rhombohedral Er1 La3 O6 (R-3), (21-34) surface
functional: r²SCAN
surface energy per unit area: 1.00 J/m^2

YPtGe (Pnma), (210) surface
functional: r²SCAN
surface energy per unit area: 1.39 J/m^2

monoclinic Ag1 Ga1 Ge2 O6 (C2/c), (110) surface
functional: r²SCAN
surface energy per unit area: 0.70 J/m^2

cubic Al1 Ge1 Ru2 (Fm-3m), (210) surface
functional: r²SCAN
surface energy per unit area: 2.28 J/m^2

eta2-CuAl, (51-1) surface
functional: r²SCAN
surface energy per unit area: 1.44 J/m^2

YNiGa (Pnma), (100) surface, no spin
functional: r²SCAN
surface energy per unit area: 1.52 J/m^2

orthorhombic Nb3 O1 Sn1 Ti5 (C222_1), (331) surface
functional: GGA-PBEsol
surface energy per unit area: 2.02 J/m^2

tetragonal O30 S19 Se1 Zr25 (I4), (001) surface
functional: r²SCAN
surface energy per unit area: 0.41 J/m^2

tetragonal Hf5 O32 Pb3 Si8 (P-4m2), (110) surface
functional: r2SCAN+rVV10
surface energy per unit area: 1.50 J/m^2

orthorhombic Mg1 O5 Si2 (Pbcn), (111) surface
functional: r²SCAN
remark: perhaps lowered by a distortion
surface energy per unit area: 1.12 J/m^2

cubic Ga6 K2 Sb4 Sn7 (F-43m), (111) surface
functional: r2SCAN+rVV10
remark: may be polar
surface energy per unit area: 0.63 J/m^2

monoclinic Mo1 Ta1 W2 (C2/m), (221) surface
functional: r²SCAN
surface energy per unit area: 3.27 J/m^2